DFT results

r2SCAN run on MoNiP (space group Pnma) finished: mean Bader basin volume (Mo) = 13.1 Å³, mean Bader basin volume (Ni) = 10.0 Å³, mean Bader basin volume (P) = 13.4 Å³
r2SCAN+rVV10 run on Ag2TcI6 (space group R-3) finished: mean Bader basin volume (Ag) = 20.8 Å³, mean Bader basin volume (Tc) = 16.1 Å³, mean Bader basin volume (I) = 39.9 Å³
r2SCAN run on γ-SnF₂ finished: mean Bader basin volume (Sn) = 23.7 Å³, mean Bader basin volume (F) = 15.6 Å³
r2SCAN run on AgZn₄Ga₄ (space group I4/mmm) finished: mean Bader basin volume (Ag) = 18.0 Å³, mean Bader basin volume (Zn) = 14.7 Å³, mean Bader basin volume (Ga) = 16.9 Å³
r2SCAN run on Cs₅OsO₆ (space group C2/m) finished: mean Bader basin volume (Cs) = 32.8 Å³, mean Bader basin volume (Os) = 9.8 Å³, mean Bader basin volume (O) = 15.0 Å³
r2SCAN run on Zr₄N₃ (space group C2/m) finished: mean Bader basin volume (Zr) = 14.8 Å³, mean Bader basin volume (N) = 12.6 Å³
r2SCAN run on Sc₄V₂Zn₃C₃ (space group C2/c) finished: mean Bader basin volume (Sc) = 10.9 Å³, mean Bader basin volume (V) = 10.5 Å³, mean Bader basin volume (Zn) = 22.9 Å³, mean Bader basin volume (C) = 14.8 Å³
r2SCAN run on PrTl₃ (space group Pm-3m) finished: mean Bader basin volume (Pr) = 23.0 Å³, mean Bader basin volume (Tl) = 29.6 Å³
r2SCAN run on ordered Mg₃In₀.₈Ga₀.₂ (space group P4/mmm) finished: mean Bader basin volume (Mg) = 10.9 Å³, mean Bader basin volume (In) = 55.4 Å³, mean Bader basin volume (Ga) = 50.8 Å³
r2SCAN run on CrFePd₄ (space group P4/mmm) finished: mean Bader basin volume (Cr) = 10.8 Å³, mean Bader basin volume (Fe) = 10.7 Å³, mean Bader basin volume (Pd) = 16.2 Å³
r2SCAN run on HfZrCoIr (space group F-43m) finished: mean Bader basin volume (Hf) = 13.4 Å³, mean Bader basin volume (Zr) = 13.1 Å³, mean Bader basin volume (Co) = 16.1 Å³, mean Bader basin volume (Ir) = 25.7 Å³
r2SCAN+U run on Ti3O5(SO3) (space group P1) finished: mean Bader basin volume (Ti) = 7.5 Å³, mean Bader basin volume (S) = 11.1 Å³, mean Bader basin volume (O) = 14.9 Å³
r2SCAN run on RbPd₂S₃ (space group R-3m) finished: mean Bader basin volume (Rb) = 28.9 Å³, mean Bader basin volume (Pd) = 17.5 Å³, mean Bader basin volume (S) = 26.5 Å³
r2SCAN run on CaAg₂In (space group Fm-3m) finished: mean Bader basin volume (Ca) = 13.2 Å³, mean Bader basin volume (Ag) = 24.2 Å³, mean Bader basin volume (In) = 24.2 Å³
r2SCAN run on TiV₆W (space group Amm2) finished: mean Bader basin volume (Ti) = 10.8 Å³, mean Bader basin volume (V) = 13.5 Å³, mean Bader basin volume (W) = 22.6 Å³
r2SCAN run on SrAu3Ga3 (space group Pmmn) finished: mean Bader basin volume (Sr) = 18.4 Å³, mean Bader basin volume (Au) = 24.9 Å³, mean Bader basin volume (Ga) = 15.8 Å³